Computed values

r2SCAN+D3 predicts that glassy GeSbSeS (atomic ratio Ge:Sb:Se:S = 12:22:21.8:44.2) (remark: a learned potential made the glass) has a calculated bandgap without tail states of 2.106 eV.